tetragonal Ag1 Au2 (I4/mmm, No. 139), substitutional Cd impurity at the Ag site (Cd_Ag), 1 in 9 by DFT (r2SCAN) → density of states within about 0.4 eV of the Fermi energy 0.272 states/eV per atom
tetragonal Cu1 Mn1 Ni2 (I4/mmm, No. 139) by DFT (r2SCAN) → volume 11.4 Å^3/atom
hexagonal C2 Ta1 W1 (P-6m2, No. 187), (11-20) slab, 4.4 Å film by DFT (r2SCAN) → surface energy γ 3.39 J/m²
Cu3Au-type PtCu3, substitutional Ca impurity at the Pt site (Ca_Pt), 1 in 8 by hybrid DFT (HSE06) (remark: doubtful: it includes the strain energy of another functional's geometry) → substitution energy E_sub 1.36 eV
hexagonal Al2 C1 Ga1 (P6_3/mmc, No. 194), (10-10) slab, 5.3 Å film by GAM → density of states within about 0.2 eV of the Fermi energy 0.390 states/eV per atom
Mg2Ga (P-62m), (10-10) surface, 13.4 Å film by DFT (LDA) → density of states within about 0.2 eV of the Fermi energy 0.339 states/eV per atom
rhombohedral Ge1 In2 Mg1 O6 (R3, No. 146), neutral In vacancy (V_In) (site 2 of 2), 40-atom cell by DFT (r2SCAN) → mean outward relaxation of the nearest neighbours around the defect 0.146 Å, maximum change in position of a host atom 0.181 Å
Ag2Au6InSb (C2) by DFT (PBEsol) → volume 18.0 Å^3/atom